{"formula": "cubic GaAs", "case": "pair made of a Ga vacancy and B on the Ga site, charge -1, spin 1, about Cs symmetry, nucleus: As with 3 Ga at 2.44 to 2.46 Å, 3.78 Å from the atom with the most spin, mean of 2 alike", "xc": "HSE06", "remark": "the isotropic part lacks core polarization; in a test radical the isotropic part was over 25% off the all-electron value", "Fermi contact hyperfine constant of ⁷⁵As [MHz]": 227, "⁷⁵As anisotropic HFCC (A∥ − A_iso)/2 [MHz]": 60.1}